DFT results

crystal; symmetry; system; functional; remark; γ_surf [J m-2]
IrSiTe; Fdd2, no. 43; (331) slab; r2SCAN+rVV10; may be polar; 1.50
Y2AcS4; Cmcm, no. 63; (023) slab; r²SCAN; -; 0.74
RbPb26Se26F; R3m, no. 160; (11-26) slab; r²SCAN; perhaps lowered by a distortion; 0.30
Sc4Mg3Si2; P2/m, no. 10; (100) slab; r²SCAN; -; 1.21
Li10Lu10O19; P2; (010) surface; r²SCAN; may be polar; 0.84
Ce2MnN3; Immm, no. 71; (001) slab; GGA-PBEsol; -; 1.37
SrSi4O9; P321, no. 150; (10-10) slab; r²SCAN; -; 1.35
Al4Sn3Ta3S20; P1; (01-1) surface; r²SCAN; -; 0.12
AlBF6; Fm-3m; (110) surface; r²SCAN; perhaps lowered by a distortion; 0.40
Ni4Be2Zn2Si; I4mm, no. 107; (110) slab; r²SCAN; -; 1.66
NaLiMgGeSe4; I-4, no. 82; (121) slab; r2SCAN+rVV10; -; 0.56
FeCoP; F-43m, no. 216; (211) slab; r²SCAN; -; 1.91
Na4LiCu5O6F2; P21/m, no. 11; (001) slab; r²SCAN; -; 0.26
Co3NiGe4; Pm, no. 6; (10-1) slab; r²SCAN; -; 1.69
ThCo2Be3Al6; P6/mmm, no. 191; (21-30) slab, spin-restricted; r²SCAN; -; 1.77
orthorhombic CaBi2Ta2O9; -; (111) slab; r²SCAN; -; 1.01